Computed values

crystal & case & method & remark & E_diss at 0 K [eV] \\
\hline
gas-phase dissociation Co(CO)2(NO)(py)⁻ (in loosely held pieces) → Co(CO)(NO)(py)⁻ + CO & py: pyridine & ωB97M-V//ωB97X-D3(BJ) & not checked against measurements; the double hybrid and the other functionals disagree; spin-contaminated & 0.96 \\
gas-phase dissociation SnF(hmds)⁻ → SnF⁻ + hmds & hmds: bis(trimethylsilyl)amido & ωB97M-V//ωB97X-D3(BJ) & not checked against measurements & 3.58 \\
gas-phase dissociation Hf(OMe)4(py)⁺ → Hf(OMe)3(py) + OCH3⁺ (rearranged) & py: pyridine & ωB97M-V//ωB97X-D3(BJ) & not checked against measurements & 3.60 \\
gas-phase dissociation PtMe3(NH2)⁻ → PtMe2(NH2) + CH3⁻ & - & ωB97M-V//ωB97X-D3(BJ) & not checked against measurements & 3.49 \\
gas-phase dissociation Te(OH)(OtBu)⁺ → Te(OtBu)⁺ + OH & - & ωB97M-V//ωB97X-D3(BJ) & not checked against measurements & 2.97 \\
gas-phase dissociation Mg(EtCp)(OH)⁺ → Mg(OH) + EtCp⁺ & - & ωB97M-V//ωB97X-D3(BJ) & not checked against measurements; a ground state's spin is unsure & 3.31 \\